Calculations on C18H10F12I2N2 (P-1) with r2SCAN+rVV10 yield an elastic constant (C45) of -5.8 GPa, an elastic constant (C46) of -6.9 GPa and an elastic constant (C56) of 6.2 GPa. With r²SCAN, we obtain for Pt3 Sb2 (Ibam) an elastic constant (C11) of 205 GPa, an elastic constant (C12) of 120 GPa, an elastic constant (C13) of 103 GPa, an elastic constant (C22) of 229 GPa, an elastic constant (C23) of 105 GPa and an elastic constant (C33) of 259 GPa. With r2SCAN+rVV10, we obtain for I1 Mn1 Sb1 Se2 (C2/m) an elastic constant (C44) of 22.0 GPa, an elastic constant (C55) of 22.1 GPa, an elastic constant (C66) of 31.9 GPa, an elastic constant (C15) of 5.3 GPa, an elastic constant (C25) of 5.1 GPa and an elastic constant (C35) of -3.4 GPa. Calculations on Au1 Pd3 Zr2 (P4mm) with r²SCAN yield an elastic constant (C11) of 215 GPa, an elastic constant (C12) of 150 GPa, an elastic constant (C13) of 118 GPa, an elastic constant (C33) of 285 GPa, an elastic constant (C44) of 61.1 GPa and an elastic constant (C66) of 98.2 GPa. With r2SCAN+U, we obtain for RbCr(C2O4)2·2H2O (C2/m) an elastic constant (C46) of 2.9 GPa. Calculations on Ba3Al2Sn4 (C2/m) with r²SCAN yield an elastic constant (C11) of 52.1 GPa, an elastic constant (C12) of 34.3 GPa, an elastic constant (C13) of 16.2 GPa, an elastic constant (C22) of 80.9 GPa, an elastic constant (C23) of 14.5 GPa and an elastic constant (C33) of 84.7 GPa. Calculations on N2 Sr1 Zn2 (C2/m) with r²SCAN yield an elastic constant (C46) of 4.1 GPa. Calculations on Ni2 Rh1 Zn3 (Cmmm) with r²SCAN yield an elastic constant (C44) of 116 GPa, an elastic constant (C55) of 116 GPa and an elastic constant (C66) of 31.3 GPa. With r²SCAN, we obtain for η′-Cu₆Sn₅ an elastic constant (C44) of 37.2 GPa, an elastic constant (C55) of 44.8 GPa, an elastic constant (C66) of 41.4 GPa, an elastic constant (C15) of -8.4 GPa, an elastic constant (C25) of 6.0 GPa and an elastic constant (C35) of 2.1 GPa. Calculations on Co2 Ga5 Y4 (P2/m) with r²SCAN yield an elastic constant (C44) of 47.3 GPa, an elastic constant (C55) of 32.3 GPa, an elastic constant (C66) of 48.5 GPa, an elastic constant (C15) of -0.1 GPa, an elastic constant (C25) of -0.6 GPa and an elastic constant (C35) of 3.3 GPa. Calculations on Ag1 Ba1 Sc1 Te3 (P2₁/m) with r2SCAN+rVV10 yield an elastic constant (C11) of 43.9 GPa, an elastic constant (C12) of 25.8 GPa, an elastic constant (C13) of 31.8 GPa, an elastic constant (C22) of 81.3 GPa, an elastic constant (C23) of 28.1 GPa and an elastic constant (C33) of 69.5 GPa. Calculations on La8Au2Zn (C2/m) with r²SCAN yield an elastic constant (C44) of 22.9 GPa, an elastic constant (C55) of 12.7 GPa, an elastic constant (C66) of 20.2 GPa, an elastic constant (C15) of -1.4 GPa, an elastic constant (C25) of -3.2 GPa and an elastic constant (C35) of -1.9 GPa. With r2SCAN+rVV10, we obtain for Cl10 Nb1 P1 (P1̄) an elastic constant (C44) of 8.8 GPa, an elastic constant (C55) of 7.3 GPa, an elastic constant (C66) of 5.7 GPa, an elastic constant (C14) of -0.4 GPa, an elastic constant (C15) of -0.6 GPa and an elastic constant (C16) of 0.6 GPa. Calculations on Hf1 Sb1 Ta1 (I4/mmm) with r²SCAN yield an elastic constant (C11) of 158 GPa, an elastic constant (C12) of 140 GPa, an elastic constant (C13) of 101 GPa, an elastic constant (C33) of 293 GPa, an elastic constant (C44) of 33.5 GPa and an elastic constant (C66) of 130 GPa. With r²SCAN, we obtain for Ca2 Ir1 N2 (I4/mmm) an elastic constant (C11) of 141 GPa, an elastic constant (C12) of 50.2 GPa, an elastic constant (C13) of 52.2 GPa, an elastic constant (C33) of 275 GPa, an elastic constant (C44) of 45.8 GPa and an elastic constant (C66) of 62.6 GPa. Calculations on manganese(II) phosphate fluoride (Mn₂(PO₄)F) (C2/c) with r2SCAN+U yield an elastic constant (C11) of 169 GPa, an elastic constant (C12) of 79.1 GPa, an elastic constant (C13) of 88.3 GPa, an elastic constant (C22) of 188 GPa, an elastic constant (C23) of 69.2 GPa and an elastic constant (C33) of 173 GPa. Calculations on As2 La6 S3 Te1 (C2/m) with r2SCAN+rVV10 yield an elastic constant (C44) of 77.7 GPa, an elastic constant (C55) of 33.8 GPa, an elastic constant (C66) of 29.1 GPa, an elastic constant (C15) of 22.7 GPa, an elastic constant (C25) of -11.8 GPa and an elastic constant (C35) of -9.9 GPa. With r²SCAN, we obtain for Ga1 Ge3 Ni4 Y2 (P4̄m2) an elastic constant (C11) of 218 GPa, an elastic constant (C12) of 65.3 GPa, an elastic constant (C13) of 111 GPa, an elastic constant (C33) of 195 GPa, an elastic constant (C44) of 64.6 GPa and an elastic constant (C66) of 41.3 GPa. Calculations on Cu1 In1 Mg1 Rh1 (F4̄3m) with r²SCAN yield an elastic constant (C11) of 137 GPa, an elastic constant (C12) of 116 GPa and an elastic constant (C44) of 76.9 GPa. Calculations on yttrium thiophosphate (YPS₄) (P1̄) with r2SCAN+rVV10 yield an elastic constant (C44) of 7.3 GPa, an elastic constant (C55) of 11.5 GPa, an elastic constant (C66) of 13.0 GPa, an elastic constant (C14) of 2.5 GPa, an elastic constant (C15) of -4.7 GPa and an elastic constant (C16) of -11.7 GPa. Calculations on Ir1 Sr2 Zn6 (P3̄m1) with r²SCAN yield an elastic constant (C11) of 83.5 GPa, an elastic constant (C12) of 24.2 GPa, an elastic constant (C13) of 50.6 GPa, an elastic constant (C33) of 98.1 GPa, an elastic constant (C44) of 32.2 GPa and an elastic constant (C14) of 15.0 GPa. With r²SCAN, we obtain for Pd1 Y2 Zn3 (Pmm2) an elastic constant (C44) of 30.2 GPa, an elastic constant (C55) of 30.7 GPa and an elastic constant (C66) of 33.9 GPa. Calculations on NbSbO5 (C2/c) with r²SCAN yield an elastic constant (C46) of 3.5 GPa. Calculations on Fe1 Si2 V5 (P4̄m2) with r²SCAN yield an elastic constant (C11) of 367 GPa, an elastic constant (C12) of 128 GPa, an elastic constant (C13) of 84.7 GPa, an elastic constant (C33) of 420 GPa, an elastic constant (C44) of 117 GPa and an elastic constant (C66) of 126 GPa. Calculations on S3 Tl4 (P2₁/c) with r2SCAN+rVV10 yield an elastic constant (C44) of 6.7 GPa, an elastic constant (C55) of 15.5 GPa, an elastic constant (C66) of 7.5 GPa, an elastic constant (C15) of -1.6 GPa, an elastic constant (C25) of -4.3 GPa and an elastic constant (C35) of -0.4 GPa. Calculations on AgGeTeO6 (C2/c) with r²SCAN yield an elastic constant (C46) of -3.6 GPa. With r²SCAN, we obtain for Dy1 P2 Ru2 (I4/mmm) an elastic constant (C11) of 349 GPa, an elastic constant (C12) of 136 GPa, an elastic constant (C13) of 99.4 GPa, an elastic constant (C33) of 259 GPa, an elastic constant (C44) of 96.1 GPa and an elastic constant (C66) of 158 GPa. Calculations on Fe1 La1 N2 (P3₁21) with r²SCAN yield an elastic constant (C11) of 219 GPa, an elastic constant (C12) of 101 GPa, an elastic constant (C13) of 87.8 GPa, an elastic constant (C33) of 231 GPa, an elastic constant (C44) of 66.5 GPa and an elastic constant (C14) of -0.5 GPa. Calculations on Ga1 Ti2 W1 (P4/mmm) with r²SCAN yield an elastic constant (C11) of 257 GPa, an elastic constant (C12) of 129 GPa, an elastic constant (C13) of 109 GPa, an elastic constant (C33) of 233 GPa, an elastic constant (C44) of 85.4 GPa and an elastic constant (C66) of 91.1 GPa. Calculations on Co5 Fe1 Ni2 (I4/mmm) with r²SCAN yield an elastic constant (C11) of 247 GPa, an elastic constant (C12) of 213 GPa, an elastic constant (C13) of 166 GPa, an elastic constant (C33) of 269 GPa, an elastic constant (C44) of 123 GPa and an elastic constant (C66) of 134 GPa. With r²SCAN, we obtain for Bi4 O9 Zn1 (P2/c) an elastic constant (C11) of 132 GPa, an elastic constant (C12) of 63.4 GPa, an elastic constant (C13) of 68.2 GPa, an elastic constant (C22) of 142 GPa, an elastic constant (C23) of 66.6 GPa and an elastic constant (C33) of 142 GPa. Calculations on Ca1 Ir1 Si1 (Pnma) with r²SCAN yield an elastic constant (C44) of 73.5 GPa, an elastic constant (C55) of 57.9 GPa and an elastic constant (C66) of 72.0 GPa.